First-principles data

At the r2SCAN+rVV10 level, BiSr$_{5}$As$_{2}$ [I4/mcm, no. 140] shows an electron occupation of the 4p subshell per arsenic atom of 5.0 and an occupied As 4p band center relative to the valence band maximum of -1.88 eV.